Simulation summary

a free-standing (010) film of 6 cation layers cut from monoclinic (P21/c) Hf0.5Zr0.5O2, Hf and Zr in alternate planes, with 1 × (O replaced by 2 F) on each face per 27 Å² cell by r2SCAN+rVV10 (remark: the same calculation in HSE06 missed its lab check; the k-mesh can miss a band edge) => bulk-referenced ionization potential on the side with the higher vacuum level 8.28 eV, IP (bulk VBM, lower-vacuum-level side) 8.01 eV
Pca2_1 HfO2 (110) slab in vacuum (8 cation layers), c-axis polarization, 1 HF added to each side of the slab, in-plane cell area 36 Å² by one-shot HSE06 on r2SCAN+rVV10 orbitals and geometries (remark: not checked against measurements; sensitive to the arrangement of H; the k-mesh can miss a band edge) => ionisation energy (mean of both faces) 8.19 eV, EA (average of both surfaces) 2.20 eV, computed E_gap (counting any surface states) 5.99 eV